Calculated properties

Compound & System & Theory & Remark & Solution energy (taking up hexagonal Nd2O3 and giving off monoclinic HfO2) [eV per Nd] & Change in vacuum-level discontinuity on dopant incorporation (surface near the dopants minus remote surface) [eV] \\
\hline
free-standing HfO2 slab (parent phase: monoclinic P21/c, orientation: (-111), cation layers: 6) & unpassivated, 44 Å² cell containing 2 Nd_Hf and 1 oxygen vacancy, dopants in the second cation layer from the surface & LDA on r2SCAN+rVV10 geometries & not checked against measurements & 0.437 & 0.06 \\